Compound; Space group; System; experiment; Functional; Remark; Result
trigonal GaInNAs; P3m1; (112̄0)-oriented surface, film 7.1 angstroms in thickness; -; DFT-PBE; -; calculated energy band gap 0.26 eV
Sn3GeTe4; R3m; neutral Ge vacancy, 32-atom cell, from the pure elements; -; MACE-MPA-0 (machine-learned potential); -; formation energy E_f 0.14 eV
HfZr2N3; P-3m1; -; -; MACE-MPA-0 (machine-learned potential); -; E_form -1.78 eV/atom
Hf₄SeS₇; -; free-standing 2D crystal; -; DFT-PBE; -; E_form -1.56 eV/atom
orthorhombic Pb₅S₄Se; Immm; (010)-oriented surface, film 5.9 angstroms in thickness; -; HSE06@PBE; -; conduction band minimum below the vacuum level 2.66 eV
tetragonal NaC; I4₁/acd; (110)-oriented surface, film 9.5 angstroms in thickness; -; DFT-PBEsol; -; VBM depth below vacuum 4.90 eV
ZrTiSi2O8; P1; -; -; AM05; -; calculated energy band gap 4.12 eV
wurtzite ZnO; -; (101̄0)-oriented surface, film 11.2 angstroms in thickness; bulk ZnO (adamantine, P63mc): band gap 3.3 eV (300 K); DFT-r2SCAN; -; calculated lowest direct bandgap 1.261 eV
monoclinic Si₅C₄Ge; Cm; neutral missing C atom (site 3 of 4), 30-atom supercell; -; DFT-r2SCAN; -; density of electronic states g(E) within roughly 0.4 eV on either side of the Fermi level 0.096 states/eV per atom
NbMoS4; Cm; sheet, 2 layers; -; vdW-DF-C09; -; density of electronic states g(E) within roughly 0.2 eV on either side of the Fermi level 0.504 states/eV per atom
rhombohedral Fe₄TeS₇; R3; -; -; DFT (LDA); doubtful: it includes the strain energy of another functional's geometry; E_form -0.71 eV/atom
In5P3Bi2; I-4m2; (100) surface, 8.8 Å film; -; DFT-PBEsol; -; VBM depth below vacuum 4.32 eV